Computed values

At the r²SCAN level, SrAu2O2 (I41/amd) shows a calculated band gap of 1.82 eV. At the HSE06 with spin–orbit coupling level, In3GaP4 (P-43m, no. 215) shows a undoped carriers of each sign (900 K) of 1.5e+15 per cm³. At the r²SCAN level, InAl3As4 (P-43m, no. 215) shows a Frohlich mass (hole) of 0.68 m_e and a Frohlich mass (electron) of 0.61 m_e. According to r2SCAN+rVV10, Cu2BeGeTe4 (I-4) (at 600 K) has a median free path (heat carriers) of 76 nm, a median speed (heat carriers) of 2.1 km/s and a median lifetime (heat carriers) of 32 ps.